Computed values

formula & space group & case & experimental value & functional & remark & result \\
\hline
Pt2Ni2Pd & Cm & - & - & EAM (force field) & - & G_VRH 56.92 GPa; modulus of elasticity (Hill average) 157.4 GPa; highest zone-center phonon frequency of the computed cell 222.5 1/cm; ΔE_mix vs. C2/m Pt2Ni3 and C2/m Pt2Pd3 34.30 meV per atom; Poisson's ratio (Voigt–Reuss–Hill average) 0.383; v_L (polycrystal) 4.400 km s⁻¹ \\
stishovite (SiO2) & P42/mnm & (001) surface, 6.7 Å film & SiO2 (amorphous): mean surface energy = 0.259 J/m² (296 K, heat of solution) & r²SCAN+D4 & doubtful: it includes the strain energy of another functional's geometry & surface energy γ 3.36 J m-2 \\